Calculated properties

formula  space group  case  theory  remark  result
Pd2Au3CoIn3  P-62m  at 5 GPa  revTPSS  -  DOS within ~0.2 eV of EF 0.357 states/eV per atom; degree of spin polarisation around EF -11.35 %; maximum local spin moment 1.662 Bohr magnetons
tetragonal Fe2PtPdNi4  P4/mmm  -  HISS  -  DOS within ~0.2 eV of EF 0.228 states/eV per atom; degree of spin polarisation around EF -37.92 %; maximum local spin moment 3.541 Bohr magnetons
tetragonal CrCo8  I4/mmm  +0.8% uniaxial strain along [100]  r²SCAN  doubtful  DOS within ~0.2 eV of EF 0.795 states/eV per atom; degree of spin polarisation around EF -41.54 %; maximum local spin moment 1.744 Bohr magnetons
orthorhombic MoIrCo5Al  Amm2  -1% biaxial strain in the (100) plane  r²SCAN  doubtful: the average over energy may be far from the value at the Fermi level itself, and can even change the other way  DOS within ~0.2 eV of EF 1.087 states/eV per atom
RhPdNi2Ge2  P4mm  -  BEEF-vdW  -  DOS within ~0.2 eV of EF 0.419 states/eV per atom
Ru4IrRhSi2  P-4m2  -  vdW-DF2  -  DOS within ~0.2 eV of EF 1.097 states/eV per atom
tetragonal Au5Mn2Sb  I4/mmm  -  LDA  -  DOS within ~0.2 eV of EF 0.596 states/eV per atom; maximum local spin moment 3.690 Bohr magnetons
tetragonal LaFeSi  P4/nmm  -1.5% biaxial strain in the (100) plane  r²SCAN  -  DOS within ~0.2 eV of EF 0.898 states/eV per atom; elastic strain energy 3.391 meV/atom; average of the two in-plane principal stresses (tension taken as positive) -1.908 GPa